Compound & Space group & System & Method & Result \\
\hline
stannite Cu₂ZnSiTe₄ & - & at a pressure of 1.5 GPa & PET-OMat-S (machine-learned potential) & frequency of the lowest Γ-point optical mode (negative values denote imaginary frequencies) 49.77 cm⁻¹ \\
Ta₂NbGa₂ & #127 & - & PET-OMAD-S (machine-learned potential) & frequency of the lowest Γ-point optical mode (negative values denote imaginary frequencies) 74.64 cm⁻¹ \\
ScIrCu & Cmcm & - & PET-OMAD-S (machine-learned potential) & frequency of the lowest Γ-point optical mode (negative values denote imaginary frequencies) 88.42 cm⁻¹ \\
InAlP₂ & #156 & at a pressure of 4 GPa & PBEsol & frequency of the lowest Γ-point optical mode (negative values denote imaginary frequencies) 62.48 cm⁻¹; average κL at room temperature 31.36 W/m·K; 300 K lattice thermal conductivity (LTC) transverse to the c axis 34.95 W/m·K; lattice thermal conductivity in the c direction at room temperature 24.20 W/m·K; Tr(κL)/3 at room temperature with zero isotopic mass variance 31.45 W/m·K \\
ScZr₂MgN & #123 & biaxial ε∥ = +0.8%, (001) plane & PET-OMat-S (machine-learned potential) & frequency of the lowest Γ-point optical mode (negative values denote imaginary frequencies) 172.4 cm⁻¹ \\
ScHfP₂ & #166 & - & PBEsol & frequency of the lowest Γ-point optical mode (negative values denote imaginary frequencies) 160.0 cm⁻¹; 300 K lattice-scattering resistivity in the basal plane 15.87 μΩ cm; ρph(300 K) along c 17.14 μΩ cm; λe-ph 0.364; mean free path of electrons at room temperature 7.967 nm \\
Sc₃PtIn₂ & #123 & - & HISS & frequency of the lowest Γ-point optical mode (negative values denote imaginary frequencies) 45.09 cm⁻¹ \\
Mg₂Co₃Ga & #166 & biaxial ε∥ = +1%, (0001) plane & r2SCAN & frequency of the lowest Γ-point optical mode (negative values denote imaginary frequencies) 143.6 cm⁻¹ \\
GeSc₂Te₄ & #166 & biaxial ε∥ = +1%, (0001) plane & rVV10 & frequency of the lowest Γ-point optical mode (negative values denote imaginary frequencies) 40.95 cm⁻¹ \\
LiAlSiO₄ & #82 & - & PET-MAD-S 1.6 (machine-learned potential) & frequency of the lowest Γ-point optical mode (negative values denote imaginary frequencies) 235.1 cm⁻¹; average κL at room temperature 11.33 W/m·K; 300 K lattice thermal conductivity (LTC) transverse to the c axis 10.83 W/m·K; lattice thermal conductivity in the c direction at room temperature 12.35 W/m·K; Tr(κL)/3 at room temperature with zero isotopic mass variance 11.44 W/m·K \\
Pb₂NiF₆ & #147 & in the unit cell of Sn₂NiF₆ & rVV10 & frequency of the lowest Γ-point optical mode (negative values denote imaginary frequencies) 59.90 cm⁻¹ \\
Pd₉InSb₂ & #164 & - & SevenNet-0 (machine-learned potential) & frequency of the lowest Γ-point optical mode (negative values denote imaginary frequencies) 24.03 cm⁻¹ \\
Na₃VO₄ & #121 & - & PBEsol & frequency of the lowest Γ-point optical mode (negative values denote imaginary frequencies) 131.9 cm⁻¹; ε∞ (isotropic average) 2.679; orientationally averaged refractive index in the long-wavelength limit 1.637; double refraction (ne − no) -0.003 \\
HgPbSn₂S₃Se & #6 & - & PET-OMAD-S (machine-learned potential) & frequency of the lowest Γ-point optical mode (negative values denote imaginary frequencies) 14.01 cm⁻¹ \\
YCu₂Al₃ & #191 & applied [0001]–[112̄0] shear of +4.5% & MACE-MPA-0 (machine-learned potential) & frequency of the lowest Γ-point optical mode (negative values denote imaginary frequencies) 115.4 cm⁻¹ \\
TaAg2Ga3 & P4mm & on the lattice of TaAg2Al3 & r2SCAN & frequency of the lowest Γ-point optical mode (negative values denote imaginary frequencies) 20.09 cm⁻¹ \\